{"compound": "PbSO4", "space_group": "Pnma", "method": "HSE06", "theoretical Eg [eV]": 5.81}
{"compound": "tetragonal BiIn2Pd5", "space_group": "#139", "method": "r2SCAN", "theoretical Eg [eV]": 0.00}
{"compound": "Ca4SnTe5", "space_group": "I4/mmm", "method": "HSE06", "theoretical Eg [eV]": 1.01}
{"compound": "trigonal Hg2Cs3F9", "space_group": "#164", "method": "HSE06", "theoretical Eg [eV]": 0.47}
{"compound": "Fr3Mn2Cl7", "space_group": "I4/mmm", "method": "HSE06", "theoretical Eg [eV]": 5.29}
{"compound": "trigonal AgYSrF6", "space_group": "#163", "method": "HSE06", "theoretical Eg [eV]": 5.19}
{"compound": "monoclinic WO8P2", "space_group": "#12", "method": "HSE06", "theoretical Eg [eV]": 3.62}
{"compound": "orthorhombic AuCdRbS2", "space_group": "#54", "method": "HSE06", "theoretical Eg [eV]": 2.96, "measured": "AuCdRbS2 (orthorhombic): band gap = 2.81 eV"}
{"compound": "trigonal GaAgP2Se6", "space_group": "#163", "method": "HSE06", "theoretical Eg [eV]": 1.36, "measured": "GaAgP2Se6 (β, trigonal): band gap = 1.91 eV"}
{"compound": "monoclinic C10H12N4O5S2Zn", "space_group": "#15", "method": "HSE06", "theoretical Eg [eV]": 4.52}
{"compound": "monoclinic MoCs2Br4Cl2", "space_group": "#12", "method": "HSE06", "theoretical Eg [eV]": 1.28}
{"compound": "AgCuHgSnSe4", "space_group": "I-4", "method": "HSE06", "theoretical Eg [eV]": 0.27}
{"compound": "tetragonal Rh4Sr2SbAs3", "space_group": "#115", "method": "r2SCAN", "theoretical Eg [eV]": 0.00}
{"compound": "tetragonal Pt2Pd2Ni", "space_group": "#139", "method": "HSE06", "theoretical Eg [eV]": 0.00}
{"compound": "NaRuO(AsO4)", "space_group": "C2/c", "method": "HSE06", "theoretical Eg [eV]": 2.20}
{"compound": "Ba3ZrSn2O9", "space_group": "P-3m1", "method": "HSE06", "theoretical Eg [eV]": 4.48}
{"compound": "orthorhombic CH3N5OZn", "space_group": "#57", "method": "HSE06", "theoretical Eg [eV]": 4.89}
{"compound": "tetragonal BeCa3ON2", "space_group": "#123", "method": "HSE06", "theoretical Eg [eV]": 2.29}
{"compound": "orthorhombic Sc2BaTe4", "space_group": "#63", "method": "HSE06", "theoretical Eg [eV]": 0.76}
{"compound": "FrSc5S8", "space_group": "C2/m", "method": "HSE06", "theoretical Eg [eV]": 2.54}
{"compound": "monoclinic ScCeK2S4", "space_group": "#10", "method": "r2SCAN+rVV10", "theoretical Eg [eV]": 0.34}
{"compound": "Ca5ZnIn4", "space_group": "P4/mmm", "method": "r2SCAN", "theoretical Eg [eV]": 0.00}
{"compound": "monoclinic Y2Ti2O7 (yttrium dititanate)", "space_group": "#12", "method": "HSE06", "theoretical Eg [eV]": 5.66}
{"compound": "hexagonal NiLaP", "space_group": "#194", "method": "HSE06", "theoretical Eg [eV]": 0.00}
{"compound": "tetragonal InNiCu2S4", "space_group": "#121", "method": "HSE06", "theoretical Eg [eV]": 0.22}
{"compound": "rhombohedral TaY6O12", "space_group": "#148", "method": "HSE06", "theoretical Eg [eV]": 1.70}
{"compound": "orthorhombic Cs6SF4", "space_group": "#63", "method": "HSE06", "theoretical Eg [eV]": 3.19}
{"compound": "cubic Li2ZnCl4 (lithium tetrachlorozincate)", "space_group": "#227", "method": "HSE06", "theoretical Eg [eV]": 5.82}
{"compound": "monoclinic CeSbO4Cl", "space_group": "#12", "method": "HSE06", "theoretical Eg [eV]": 2.88}
{"compound": "monoclinic BiY2Na3Se6", "space_group": "#12", "method": "HSE06", "theoretical Eg [eV]": 3.16}
{"compound": "monoclinic AuAg2La6C", "space_group": "#14", "method": "r2SCAN", "theoretical Eg [eV]": 0.00}
{"compound": "tetragonal Mg2CaSbN", "space_group": "#123", "method": "HSE06", "theoretical Eg [eV]": 0.68}